formula; symmetry; case; functional; remark; work function [eV]
Nb3MoCN2; Immm; (100) surface, 6.5 Å film; HSE06 hybrid DFT; -; 3.32
CuS2Sr(001) slab; Cmcm, no. 63; film thickness 6.8 Å; r2SCAN meta-GGA; -; 4.10
Cr3NAs; I4/mcm; (100) surface, 5.3 Å film; DFT-LDA; doubtful; 3.60
AuY(100) slab; Cmcm, no. 63; film thickness 5.5 Å; TM; -; 3.47
La5RuSn2; -; thin (010)-oriented layer, about 12 Å thick, orientation given in the ordered crystal's axes, with yttrium in place of the outermost lanthanum; r2SCAN meta-GGA; -; 3.11
CaPdCd; Pnma; (010) surface, 8.6 Å film; HSE06 hybrid DFT; -; 3.42
Y3Ru2Ni; P4/mmm; (101) surface, 9.6 Å film; DFT-LDA; -; 3.46
Nb3Ti3Zr; -; thin (001)-oriented layer, thickness ≈ 15 Å, indices referred to the ordered cell; HSE06 hybrid DFT; -; 3.21
chromium dinitride(11-20) slab; P-6m2, no. 187; film thickness 5.4 Å; DFT (PBEsol); -; 3.55
BNi2Pt(010) slab; Cmcm, no. 63; film thickness 8.3 Å; HSE06 hybrid DFT; -; 5.24
NiPt2Y3; -; thin (110)-oriented layer, thickness ≈ 12 Å, indexed as {110} in the underlying cubic cell, Co substituted for the outermost Pt; HSE03; -; 3.27
MgScZr2; -; thin (110)-oriented layer, around 9 Å in thickness; r2SCAN meta-GGA; -; 3.61